Computed values

According to GGA-PBEsol, YPdAl5 (P4/mmm) has a bulk modulus of 96 GPa.
At the GGA-PBEsol level, TiIr3Ga2 (P4/mmm, No. 123) (at 5 GPa) shows a bulk modulus of 271 GPa.
According to r²SCAN, Rh2Al2Si (P-3m1, No. 164) has a bulk modulus of 182 GPa.
At the GGA-PBEsol level, TaNb2Mo3 (I4/mmm, No. 139) (I4/mmm order with 67% unlike pairs) shows a bulk modulus of 237 GPa.
At the PET-OMAD-S (machine-learned potential) level, SrPdSn2 (Pnma, No. 62) shows a bulk modulus of 60 GPa.
At the SevenNet-0 (machine-learned potential) level, CaB4O7 (Cmcm) shows a bulk modulus of 178 GPa.
At the GGA-PBEsol level, Nb shows a bulk modulus of 185 GPa. Experimentally, Nb (Im-3m) has a bulk modulus of 170.2 GPa (bcc).
According to SevenNet-l3i5 (machine-learned potential), Sr2ErPt4Ga3 (P-4m2, No. 115) has a bulk modulus of 91 GPa.
At the MACE-MPA-0 (machine-learned potential) level, PdZn2 (C2/m, No. 12) shows a bulk modulus of 102 GPa.
According to PET-OMat-S (machine-learned potential), ZrMo3 (Fm-3m, No. 225) (on the lattice of TiMo3) has a bulk modulus of 276 GPa.
According to PET-OMat-S (machine-learned potential), NaPrRuH6 (P42/mmc, No. 131) has a bulk modulus of 54 GPa.
At the GGA-PBEsol level, ZnAlSbSe (R3m) shows a bulk modulus of 55 GPa.